crystal, symmetry, theory, result
Rh2TaIn, Pmmm, r2SCAN, optical reflectivity R at 450 nm 46 %; optical reflectivity R at 550 nm 49 %; optical reflectivity R at 633 nm 48 %; optical reflectivity R at 650 nm 49 %
Tm2S3, P21/m, r2SCAN, average Tm Bader charge 1.99 e; average S Bader charge -1.33 e
La₂Pt₄SbSn₃, "P4̄m2, tetragonal", r2SCAN, N(E_F) including spin-orbit coupling 0.52 per eV per atom
Ba₃P₃Sn, "Pnma, orthorhombic", r2SCAN+rVV10, PDOS(E_F) of barium 5d orbitals per eV per atom of Ba 0.045; PDOS(E_F) of tin 5s orbitals per eV per atom of Sn 0.078; PDOS(E_F) of tin 5p orbitals per eV per atom of Sn 0.076; PDOS(E_F) of phosphorus 3p orbitals per eV per atom of P 0.049
Al₂Br₈KTl, "R3̄, rhombohedral", r2SCAN + spin-orbit coupling, VB spin splitting 0.00 meV; valence-band spin-splitting coefficient α 0.00 eV Å; spin-splitting energy ΔE (CB) 0.00 meV; conduction-band spin-splitting coefficient α 0.00 eV Å
La10Si8N3, P-62m, r2SCAN, g(E_F) 0.28 per eV per atom
CdBeTe2, Cm, r2SCAN + spin-orbit coupling, VB spin splitting 9 meV; valence-band spin-splitting coefficient α 0.42 eV Å; spin-splitting energy ΔE (CB) 0.00 meV; conduction-band spin-splitting coefficient α 0.08 eV Å
CsCuPaSe₃, "Cmcm, orthorhombic", r2SCAN+rVV10, mean atomic volume 29.4 Å^3/atom